Simulation summary

Task: estimate the PBEsol result for the polar Pca2₁ phase of HfO$_2$ with 6.25 cat.% Na and compensating vacancies on 4.69% of O sites (stress-free, one quasi-random Hf30Na2O61 cell, single domain, axis 1 the long one and 3 along the polarization as counted from fluorite) (remark: not checked against measurements).
Answer: elastic stiffness constant C$_{11}$ 287 GPa, elastic stiffness constant C$_{22}$ 370 GPa, elastic stiffness constant C$_{33}$ 382 GPa, elastic stiffness constant C$_{23}$ 131 GPa, elastic stiffness constant C$_{13}$ 102 GPa and elastic stiffness constant C$_{12}$ 133 GPa

Task: estimate the HSE06-D3//r2SCAN+rVV10 result for SiHMe3 adsorbed on bare rutile SnO2(110) (coverage 0.78 per nm², intact) (remark: not checked against measurements; depends on the slab's thickness; at best metastable, as a reacted form is lower in r2SCAN+rVV10).
Answer: adsorbate binding energy E$_b$ (more negative = stronger binding) -1.42 eV

Task: estimate the HISS + transition-state theory with r2SCAN prefactors result for an O vacancy in amorphous In-Ga-Zn oxide (In:Ga:Zn = 3:2:1) (mean over samples) (remark: a learned potential made the glass; not checked against measurements).
Answer: log10 of the defect diffusion coefficient in cm²/s for charge state +2 at 100 °C -22.4, log10 of the defect diffusion coefficient in cm²/s for charge state +2 at 200 °C -17.8 and log10 of the defect diffusion coefficient in cm²/s for charge state +2 at 300 °C -14.9

Q: What does r2SCAN give for W-doped rutile GeO$_2$ (P42/mnm) with 2.08% of the Ge sites substituted (7.5×10²⁰ cm⁻³) (periodic array of neutral dopants, at the undoped r2SCAN lattice, site symmetry mmm, no spin-orbit coupling) (remark: not checked against measurements; another form is close in energy, and other methods may prefer it; dopant states pin the Fermi level, so the carrier count is an estimate)?
A: The rigid-band E$_F$ − E$_{CBM}$ of the pure host at equal electron concentration is 0.246 eV and the Fermi-level DOS of the undoped crystal in the rigid-band approximation (RBA) at the same electron density n is 5.3e+20 per eV per cm³.

Task: estimate the ωB97M-V/SMD//B3LYP-D4 result for the intermediate in the aqueous oxidation of the Si-Si bond of SiH(OH)-Si on an edge of a ten-atom cage cut from silicon and capped with H, as on a (100) face (a cluster model of silicon) by H2O2 with F⁻ (3 further explicit waters, etchant at 1 mol/L, its parts already together, multistep oxidation; at this point: adduct).
Answer: Wiberg index of the scissile Si–Si bond to the leaving group 0.86, intrinsic atomic orbital (IAO) charge on the Si center 0.86 e and partial charge on the leaving silicon from intrinsic atomic orbital analysis -0.03 e

Q: What does optB88-vdW//rev-vdW-DF2 give for the reaction Ir(hfac)(CO)2* → Ir(CF3C(O)CC(CF3)O)(CO)2* + H* on Ir(100) (hfac: hexafluoroacetylacetonate) (remark: this method puts whole depositions too far uphill)?
A: The reaction energy E$_{rxn}$, non-interacting separate adsorbates is -0.33 eV.

Task: estimate the LAK on r2SCAN geometries result for a Ga atom (bonded to 4 O at 1.82 to 1.84 Å) in a-InGaO (In:Ga = 1:2) (defect-free, quenched sample 8) (remark: such values missed their lab check; a learned potential made the glass).
Answer: C_Q(⁷¹Ga) -8.9 MHz

Task: estimate the ωB97M-V/SMD//B3LYP-D4 result for the acetic-acid-assisted wet-etch step in which water cleaves the Si-O bond of SiF$_3$-OSiH$_3$, a cluster representing SiO$_2$ (3 further explicit waters, etchant at 1 mol/L, associative path) (remark: this method missed its lab check).
Answer: electronic part (gas phase) of the Gibbs activation barrier at 25 °C 21.7 kJ mol⁻¹, continuum solvation component of the Gibbs free energy barrier at 25 °C -57.2 kJ mol⁻¹, ΔZPE term of the free-energy barrier ΔG‡ at 25 °C 6.8 kJ mol⁻¹, finite-temperature enthalpy correction to the Gibbs free energy barrier (without ZPVE) at 25 °C -2.3 kJ mol⁻¹ and entropy term (-TΔS) of the free energy barrier at 25 °C 59.1 kJ mol⁻¹